Simulation summary

Crystal, Case, Functional, Remark, Quadrupole coupling C_Q of ⁶⁷Zn [MHz], Field-gradient asymmetry η
amorphous Ga-Zn-O with Ga:Zn = 1:1, "Zn atom (bonded to 4 O; 3.71 Å from the defect) at an O vacancy (charge +2; the missing O was bonded to 2 Ga and 1 Zn; nearest metals Ga at 3.0 Å, Zn at 3.0 Å, Ga at 3.0 Å, Ga at 3.0 Å and Ga at 3.7 Å)", DFT (r2SCAN), such values missed their lab check; a learned potential made the glass; includes a lasting rearrangement of the glass, 17.5, 0.70